Relaxed structures from a DFT study of the step O-H* + (O)2HfCl2* → (O)3HfCl* + HCl (earlier: HfCl4 binds at O-H and loses Cl as HCl, then the grafted group loses Cl as HCl to another O-H) on hydroxylated α-Al2O3(0001), with 15.3 bridging OH per nm²

They can include metastable forms, forms that only their symmetry keeps from distorting, and reference structures, such as a clean host or a free molecule. Many lattices were held, and may come from another functional. Learned potentials proposed many of the starting structures, and made any amorphous part.

A slab (49 Al, 1 Cl, 18 H, 1 Hf and 84 O atoms), relaxed in r2SCAN+rVV10 with the first 35 atoms held:
153
Lattice="12.5758 0 0 -6.2879 10.891 0 0 0 20" pbc="T T F"
Al 0.001 0 4.75
Al 8.085 1.556 4.75
Al 3.594 3.112 4.75
Al -0.897 4.668 4.75
Al 7.187 6.224 4.75
Al 2.696 7.78 4.75
Al -1.796 9.335 4.75
O 11.002 0.59 4.887
O 1.299 1.069 4.887
O 3.871 1.453 4.887
O 6.511 2.146 4.887
O 9.383 2.625 4.887
O -0.621 3.009 4.887
O 2.019 3.702 4.887
O 4.892 4.181 4.887
O 7.464 4.565 4.887
O -2.472 5.258 4.887
O 0.401 5.737 4.887
O 2.972 6.121 4.887
O 5.612 6.814 4.887
O -4.091 7.293 4.887
O -1.519 7.677 4.887
O 1.121 8.369 4.887
O 3.994 8.848 4.887
O 6.565 9.233 4.887
O -3.37 9.925 4.887
O -0.498 10.404 4.887
O 2.074 10.788 4.887
Al 5.39 1.038 5.752
Al 0.899 2.594 5.752
Al 8.984 4.149 5.752
Al 4.492 5.705 5.752
Al 0.001 7.261 5.752
Al -4.49 8.817 5.752
Al 3.594 10.373 5.752
Al 2.696 0.519 6.03
Al 10.78 2.073 6.029
Al 6.288 3.629 6.03
Al 1.798 5.188 6.029
Al -2.694 6.743 6.027
Al 5.39 8.299 6.03
Al 0.9 9.855 6.031
O 4.276 0.068 7.028
O 6.79 0.561 7.027
O 9.602 0.935 7.03
O -0.215 1.62 7.029
O 2.294 2.115 7.031
O 5.104 2.489 7.03
O 7.87 3.179 7.03
O 10.379 3.673 7.026
O 0.615 4.043 7.023
O 3.374 4.734 7.028
O 5.887 5.223 7.027
O 8.697 5.6 7.027
O -1.117 6.292 7.023
O 1.399 6.782 7.029
O 4.206 7.154 7.028
O 6.975 7.845 7.031
O -3.091 8.336 7.029
O -0.284 8.711 7.025
O 2.484 9.404 7.03
O 4.994 9.894 7.03
O -4.771 10.265 7.027
Al 8.087 1.554 7.906
Al 3.589 3.113 7.904
Al -0.896 4.669 7.88
Al 7.182 6.219 7.893
Al 2.696 7.78 7.908
Al -1.793 9.339 7.899
Al -6.282 10.889 7.901
Al 5.391 1.041 8.363
Al 0.899 2.589 8.359
Al 8.976 4.149 8.352
Al 4.479 5.703 8.355
Al 0.007 7.271 8.356
Al -4.484 8.817 8.358
Al 3.594 10.372 8.361
O 8.372 0.135 9.213
O 11.186 0.475 9.225
O 1.11 0.951 9.216
O 3.866 1.672 9.212
O 6.694 2.042 9.218
O 9.195 2.531 9.22
O -0.632 3.218 9.2
O 2.191 3.601 9.224
O 4.686 4.075 9.211
O 7.466 4.784 9.217
O -2.298 5.157 9.213
O 0.198 5.633 9.196
O 2.976 6.337 9.226
O 5.8 6.704 9.197
O 8.311 7.179 9.223
O -1.511 7.897 9.216
O 1.315 8.274 9.198
O 3.819 8.735 9.218
O 6.568 9.45 9.209
O -3.175 9.805 9.211
O -0.672 10.297 9.206
Al 10.769 2.066 10.15
Al -2.681 6.754 10.128
Al 5.405 8.284 10.124
Al 0.922 9.866 10.138
Al 2.707 0.506 10.153
Al 6.251 3.635 10.153
Al 1.769 5.211 10.174
Al -0.902 4.675 10.418
Al 7.184 6.217 10.449
Al 12.547 -0.001 10.467
Al 8.06 1.603 10.478
Al 3.579 3.104 10.468
Al 2.684 7.788 10.477
Al -1.784 9.351 10.462
O 9.591 1.143 11.341
O 5.096 2.66 11.315
O 0.569 4.299 11.349
O 6.055 5.122 11.346
H 5.225 5.619 11.349
O -1.293 6.207 11.329
O 1.584 6.67 11.346
O 4.235 7.265 11.334
O -0.245 8.889 11.324
O -4.771 10.429 11.316
O 6.952 0.448 11.35
O -0.421 1.515 11.382
O 2.465 1.972 11.357
O 7.585 3.092 11.387
O -1.966 3.547 11.383
H 9.756 3.99 11.438
O 3.058 4.554 11.415
O 8.705 5.727 11.379
O 6.786 7.744 11.353
O -2.936 8.215 11.351
H 7.524 8.377 11.361
O 2.3 9.323 11.362
O 5.146 9.742 11.352
H 3.047 9.944 11.401
O -2.226 10.845 11.367
H 4.764 0.618 11.467
H 0.675 6.99 11.455
H 8.074 3.878 11.646
H 3.524 5.261 11.863
H 7.344 0.192 12.19
H 9.783 1.492 12.215
Hf 0.895 2.641 12.229
H 5.287 2.963 12.205
H -1.527 5.997 12.235
H 8.649 6.151 12.241
H 4.326 7.618 12.223
H -2.557 8.031 12.213
H -0.105 9.214 12.214
H 5.529 9.485 12.195
H -4.457 10.543 12.215
Cl 0.889 2.501 14.616

A slab (49 Al, 1 Cl, 18 H, 1 Hf and 84 O atoms), relaxed in rev-vdW-DF2 with the first 35 atoms held:
153
Lattice="12.5758 0 0 -6.2879 10.891 0 0 0 20" pbc="T T F"
Al 0.001 0 4.75
Al 8.085 1.556 4.75
Al 3.594 3.112 4.75
Al -0.897 4.668 4.75
Al 7.187 6.224 4.75
Al 2.696 7.78 4.75
Al -1.796 9.335 4.75
O 11.002 0.59 4.887
O 1.299 1.069 4.887
O 3.871 1.453 4.887
O 6.511 2.146 4.887
O 9.383 2.625 4.887
O -0.621 3.009 4.887
O 2.019 3.702 4.887
O 4.892 4.181 4.887
O 7.464 4.565 4.887
O -2.472 5.258 4.887
O 0.401 5.737 4.887
O 2.972 6.121 4.887
O 5.612 6.814 4.887
O -4.091 7.293 4.887
O -1.519 7.677 4.887
O 1.121 8.369 4.887
O 3.994 8.848 4.887
O 6.565 9.233 4.887
O -3.37 9.925 4.887
O -0.498 10.404 4.887
O 2.074 10.788 4.887
Al 5.39 1.038 5.752
Al 0.899 2.594 5.752
Al 8.984 4.149 5.752
Al 4.492 5.705 5.752
Al 0.001 7.261 5.752
Al -4.49 8.817 5.752
Al 3.594 10.373 5.752
Al -2.694 6.744 6.049
Al 2.696 0.519 6.053
Al 10.78 2.073 6.052
Al 6.287 3.629 6.052
Al 1.798 5.188 6.051
Al 5.39 8.299 6.053
Al 0.9 9.855 6.053
O 6.79 0.559 7.049
O 10.379 3.67 7.048
O 0.616 4.043 7.045
O 3.372 4.735 7.05
O 5.887 5.22 7.049
O 8.699 5.601 7.049
O -1.119 6.293 7.046
O 4.208 7.156 7.05
O -0.282 8.712 7.047
O -4.769 10.266 7.05
O 4.274 0.069 7.05
O 9.603 0.936 7.052
O -0.217 1.62 7.051
O 2.294 2.112 7.053
O 5.105 2.491 7.052
O 7.867 3.179 7.052
O 1.4 6.78 7.051
O 6.973 7.845 7.053
O -3.09 8.333 7.051
O 2.482 9.404 7.052
O 4.994 9.892 7.052
Al 8.086 1.554 7.938
Al 3.587 3.113 7.935
Al -0.896 4.668 7.91
Al 7.182 6.218 7.924
Al 2.697 7.78 7.94
Al -1.792 9.339 7.93
Al -6.282 10.889 7.932
Al 5.39 1.041 8.396
Al 0.898 2.589 8.394
Al 8.975 4.148 8.385
Al 4.479 5.703 8.388
Al 0.007 7.27 8.388
Al -4.484 8.816 8.39
Al 3.594 10.371 8.394
O -0.636 3.214 9.244
O 0.2 5.631 9.238
O 5.8 6.706 9.24
O 1.314 8.277 9.241
O 8.371 0.134 9.258
O 11.186 0.476 9.271
O 1.111 0.949 9.261
O 3.862 1.671 9.256
O 6.692 2.045 9.262
O 9.195 2.531 9.265
O 2.189 3.604 9.269
O 4.686 4.075 9.255
O 7.464 4.781 9.262
O -2.3 5.159 9.257
O 2.976 6.336 9.272
O 8.313 7.178 9.268
O -1.51 7.896 9.262
O 3.822 8.734 9.264
O 6.568 9.448 9.254
O -3.175 9.806 9.255
O -0.669 10.297 9.25
Al 2.707 0.504 10.207
Al 10.767 2.065 10.206
Al 6.248 3.635 10.208
Al 1.768 5.212 10.229
Al -2.679 6.753 10.182
Al 5.407 8.283 10.179
Al 0.924 9.866 10.192
Al 8.057 1.605 10.538
Al 3.575 3.104 10.527
Al -0.903 4.672 10.475
Al 7.184 6.216 10.508
Al 2.682 7.79 10.539
Al -1.782 9.353 10.522
Al 6.26 10.89 10.527
O 6.938 0.45 11.42
O 9.592 1.128 11.412
O 2.454 1.97 11.428
O 5.095 2.643 11.383
O 0.57 4.293 11.418
O 6.044 5.124 11.415
H 5.212 5.641 11.419
O -1.282 6.214 11.397
O 1.572 6.673 11.415
O 4.238 7.248 11.406
O 6.794 7.75 11.424
O -2.948 8.216 11.42
H 7.54 8.393 11.432
O -0.239 8.873 11.392
O 2.308 9.332 11.433
O 5.133 9.742 11.423
O -4.767 10.409 11.383
O -2.22 10.852 11.437
H 4.778 0.635 11.535
O -0.419 1.518 11.457
O 7.584 3.098 11.461
O -1.976 3.547 11.455
H 9.741 4.005 11.509
O 3.058 4.558 11.488
O 8.709 5.709 11.451
H 0.653 7.002 11.517
H 3.066 9.96 11.472
H 8.078 3.896 11.714
H 3.531 5.277 11.93
H 7.343 0.189 12.264
H 9.783 1.496 12.29
Hf 0.893 2.643 12.326
H 5.287 2.963 12.279
H -1.52 5.993 12.31
H 8.646 6.142 12.32
H 4.328 7.613 12.302
H -2.56 8.031 12.29
H -0.1 9.211 12.29
H 5.53 9.48 12.271
H -4.449 10.552 12.288
Cl 0.884 2.504 14.725

A slab (49 Al, 1 Cl, 18 H, 1 Hf and 84 O atoms), relaxed in PBEsol with the first 35 atoms held:
153
Lattice="12.5758 0 0 -6.2879 10.891 0 0 0 20" pbc="T T F"
Al 0.001 0 4.75
Al 8.085 1.556 4.75
Al 3.594 3.112 4.75
Al -0.897 4.668 4.75
Al 7.187 6.224 4.75
Al 2.696 7.78 4.75
Al -1.796 9.335 4.75
O 11.002 0.59 4.887
O 1.299 1.069 4.887
O 3.871 1.453 4.887
O 6.511 2.146 4.887
O 9.383 2.625 4.887
O -0.621 3.009 4.887
O 2.019 3.702 4.887
O 4.892 4.181 4.887
O 7.464 4.565 4.887
O -2.472 5.258 4.887
O 0.401 5.737 4.887
O 2.972 6.121 4.887
O 5.612 6.814 4.887
O -4.091 7.293 4.887
O -1.519 7.677 4.887
O 1.121 8.369 4.887
O 3.994 8.848 4.887
O 6.565 9.233 4.887
O -3.37 9.925 4.887
O -0.498 10.404 4.887
O 2.074 10.788 4.887
Al 5.39 1.038 5.752
Al 0.899 2.594 5.752
Al 8.984 4.149 5.752
Al 4.492 5.705 5.752
Al 0.001 7.261 5.752
Al -4.49 8.817 5.752
Al 3.594 10.373 5.752
Al 2.696 0.519 6.044
Al 10.78 2.073 6.043
Al 6.287 3.629 6.043
Al 1.798 5.187 6.042
Al -2.694 6.744 6.04
Al 5.39 8.299 6.044
Al 0.9 9.856 6.044
O 4.275 0.07 7.04
O 6.789 0.559 7.038
O 9.604 0.935 7.042
O -0.217 1.621 7.042
O 2.292 2.112 7.043
O 5.105 2.49 7.041
O 7.868 3.18 7.041
O 10.378 3.67 7.037
O 0.616 4.042 7.035
O 3.372 4.736 7.039
O 5.886 5.22 7.037
O 8.7 5.601 7.038
O -1.118 6.294 7.035
O 1.399 6.78 7.04
O 4.209 7.155 7.039
O 6.974 7.846 7.043
O -3.091 8.333 7.041
O -0.281 8.712 7.036
O 2.484 9.405 7.042
O 4.994 9.892 7.043
O -4.768 10.265 7.039
Al 8.086 1.554 7.923
Al 3.586 3.113 7.92
Al -0.896 4.668 7.894
Al 7.182 6.217 7.907
Al 2.697 7.78 7.923
Al -1.791 9.34 7.915
Al -6.281 10.889 7.918
Al 5.389 1.043 8.38
Al 0.897 2.588 8.379
Al 8.975 4.148 8.368
Al 4.478 5.703 8.371
Al 0.009 7.27 8.372
Al -4.482 8.816 8.374
Al 3.594 10.372 8.379
O 8.373 0.137 9.236
O 1.109 0.949 9.242
O 3.861 1.674 9.237
O 6.691 2.044 9.241
O 9.193 2.531 9.242
O -0.636 3.215 9.224
O 2.188 3.603 9.247
O 4.683 4.075 9.232
O 7.463 4.783 9.238
O -2.299 5.157 9.235
O 0.198 5.63 9.218
O 2.975 6.338 9.25
O 5.801 6.706 9.217
O 8.314 7.177 9.248
O -1.507 7.897 9.241
O 1.316 8.279 9.219
O 3.821 8.733 9.244
O 6.57 9.449 9.232
O -3.174 9.804 9.235
O -0.67 10.298 9.229
O 11.186 0.474 9.253
Al 5.409 8.282 10.148
Al 2.706 0.505 10.181
Al 10.764 2.066 10.18
Al 6.244 3.638 10.182
Al 1.767 5.212 10.206
Al -2.676 6.753 10.154
Al 0.925 9.869 10.164
Al -0.902 4.67 10.448
Al 8.054 1.612 10.512
Al 3.574 3.11 10.502
Al 7.186 6.216 10.478
Al 2.682 7.789 10.51
Al -1.783 9.354 10.495
Al 6.259 10.888 10.503
O 6.952 0.446 11.398
O 9.59 1.134 11.382
O -0.424 1.515 11.428
O 2.455 1.971 11.403
O 5.096 2.647 11.353
O 7.584 3.111 11.424
O -1.976 3.547 11.425
O 0.57 4.296 11.393
O 6.043 5.129 11.383
H 5.223 5.672 11.38
O 8.71 5.697 11.418
O -1.287 6.209 11.37
O 1.57 6.675 11.38
O 4.239 7.234 11.374
O 6.795 7.749 11.393
O -2.939 8.207 11.393
H 7.541 8.397 11.391
O -0.239 8.88 11.364
O 2.31 9.332 11.402
O 5.14 9.73 11.395
H 3.072 9.959 11.429
O -4.767 10.406 11.353
O -2.225 10.854 11.405
H 4.77 0.645 11.497
H 9.743 4.016 11.469
O 3.058 4.566 11.454
H 0.651 7.013 11.476
H 8.083 3.927 11.627
H 3.559 5.312 11.824
H 7.413 0.156 12.205
H 9.785 1.533 12.246
H 5.295 2.99 12.238
H -2.503 7.999 12.234
H -0.103 9.259 12.246
H 5.577 9.44 12.215
H -4.435 10.573 12.249
Hf 0.888 2.641 12.28
H -1.546 5.961 12.27
H 8.643 6.14 12.282
H 4.333 7.615 12.263
Cl 0.867 2.496 14.663
